1. MgO$_6$Si$_2$Sn, sheet, two layers, parallel, Sn over Si: DFT-LDA (remark: doubtful) VBM depth below vacuum 4.09 eV
2. PbAt2, sheet, two layers, turned 180°, At over At: rev-vdW-DF2 VBM depth below vacuum 5.88 eV
3. SiP (silicon phosphide), sheet, two layers, turned 180°, P over Si: rVV10 VBM depth below vacuum 5.59 eV